First-principles data

LAK + Boltzmann transport with a constant mean free path predicts that B4C4Nb7 [Immm] (r2SCAN-relaxed structure, a < b < c) (remark: the same calculation in r2SCAN missed its lab check; so anisotropic that a polycrystal's value can lie far from the mean) has a 295 K ordinary Hall coeff. (low field, B along a, − for electrons, + for holes) of -6.91 ×10⁻¹⁰ m³/C, a weak-field ordinary Hall coefficient at 295 K with the magnetic field along the b axis of -6.76 ×10⁻¹⁰ m³/C, an ordinary Hall coefficient R_0 in the low-field limit (T = 295 K, H ∥ c, negative for electrons) of -2.61 ×10⁻¹⁰ m³/C and a direction-averaged ordinary low-field Hall coefficient R_H at 295 K (negative for electrons) of -5.43 ×10⁻¹⁰ m³/C.